Computed values

[transition-state theory on r²SCAN+rVV10] amorphous-phase Al₃O₃N, reaction Al-O + H2 → Al-H + H-O of one molecule with one Al-O bond, single representative site, d(Al–O) = 1.79 Å, attacked Al coordination: 2 O + 2 N, leaving O coordination: 3 Al, ∠Al–O–Al = 119° and 139° to the breaking bond (remark: not checked against measurements; a learned potential made the glass; other bonds change too; includes the molecule's move from another atom, where it may react more easily; rough, as the saddle's unstable mode wasn't resolved; the attacked bond doesn't fully break; no tunnelling or back reaction): log10 of the prefactor in s⁻¹ (including the zero-point term, 25 °C) = 13.2, log10 of the prefactor in s⁻¹ (including the zero-point term, 400 °C) = 13.1, log10 of the prefactor in s⁻¹ (including the zero-point term, 900 °C) = 13.0
[transition-state theory on r²SCAN+rVV10] amorphous Si₄₀O₇₀ cell representing SiOₓ at x = 1.75, reaction Si-O + HCl → Si-Cl + H-O of one molecule with one Si-O bond, one bond chosen as representative, 1.62 Å long, coordination 4 O at the attacked Si and 2 Si at the leaving O, angle at that O 127° (remark: not checked against measurements; the glass is a bond-switching model; rough, as the saddle's unstable mode wasn't resolved; no tunnelling or back reaction): log10 of the prefactor in s⁻¹ (including the zero-point term, 900 °C) = 11.0